First-principles data

Si(nPr)(OMe)3 adsorbed on TiN(111), with a full layer of O in the places of the next N, not dissociated, surface concentration 0.68E14 cm-2 | vdW-DF2 (remark: an idealized termination; a bond of the surface opens) | min. d(O–Ti), adsorbate O to surface Ti 2.23 Å
Ti(OMe)4 adsorbed on hydroxylated anatase TiO2(001), with 4.7 terminal OH per nm², not dissociated, surface concentration 0.78E14 cm-2 | r²SCAN+rVV10 (remark: the real surface's reconstruction is left out) | min. d(O–Ti), adsorbate O to surface Ti 2.02 Å | min. d(Ti–O), adsorbate Ti to surface O 1.96 Å | maximum adsorption-induced Ti–O bond length change 0.173 Å | maximum adsorption-induced C–O bond length change 0.026 Å
COOH/TiSi2(021) adsorption system (C49 phase, Si outermost layer, axes ordered a < c < b) | rev-vdW-DF2 | minimum bond length from adsorbed-species oxygen to surface titanium 2.13 Å | minimum bond length from adsorbed-species carbon to surface silicon 1.90 Å | d_max(O-C) within the adsorbate 1.33 Å | internal O-H bond length of the adsorbate 0.98 Å